Simulation summary

At the MS2 level, Ba2Cl2PTl (space group P-6m2) shows a volume of 35 Å3/atom.
At the rev-vdW-DF2 level, S2Se5TeTi4 (space group P3m1) shows a volume of 21 Å3/atom.